DFT results

compound; case; theory; remark; result
free-standing (011) slab of monoclinic (P21/c) HfO2 with 10 cation layers; pristine surface; r2SCAN+rVV10; not checked against measurements; "⟨dM–O⟩ for surface μ_2-O 1.97 angstrom; average Bader charge on surface O atoms bonded to 2 cations -1.22 e; ⟨dM–O⟩ for surface μ_3-O 2.11 angstrom; average Bader charge on surface O atoms bonded to 3 cations -1.32 e"
isolated slab with 8 metal-atom layers built from bulk ferroelectric Pca21 Hf0.5Zr0.5O2 in the (101) orientation; polar axis c, Hf and Zr in alternate planes, with 1 × (O replaced by N on the positive face and O replaced by F on the negative face) per 37 Å² cell; r2SCAN+rVV10; not checked against measurements; "mean bond distance from O to its 2 nearest-neighbor cations at the surface the polarization points toward 2.02 angstrom; avg. Bader charge of O (CN = 2, +P surface) -1.28 e; mean bond distance from O to its 3 nearest-neighbor cations at the surface the polarization points toward 2.13 angstrom; avg. Bader charge of O (CN = 3, +P surface) -1.33 e"
free-standing (100) slab of monoclinic (P21/c) ZrO2 with 6 cation layers; both in-plane lattice parameters strained by +3%, bare faces; r2SCAN+rVV10; not checked against measurements; "⟨dM–O⟩ for surface μ_2-O 1.98 angstrom; average Bader charge on surface O atoms bonded to 2 cations -1.21 e; ⟨dM–O⟩ for surface μ_4-O 2.29 angstrom; average Bader charge on surface O atoms bonded to 4 cations -1.39 e"
unsupported (110) slab of rutile TiO2 (space group P42/mnm) containing 8 cation layers; pristine surface; r2SCAN+rVV10; not checked against measurements; "⟨dM–O⟩ for surface μ_2-O 1.82 angstrom; average Bader charge on surface O atoms bonded to 2 cations -1.03 e; ⟨dM–O⟩ for surface μ_3-O 1.97 angstrom; average Bader charge on surface O atoms bonded to 3 cations -1.20 e"
unsupported (100) slab of rutile SnO2 (space group P42/mnm) containing 8 cation layers; pristine surface; r2SCAN+rVV10; not checked against measurements; "⟨dM–O⟩ for surface μ_2-O 2.00 angstrom; average Bader charge on surface O atoms bonded to 2 cations -1.16 e; ⟨dM–O⟩ for surface μ_3-O 2.10 angstrom; average Bader charge on surface O atoms bonded to 3 cations -1.27 e"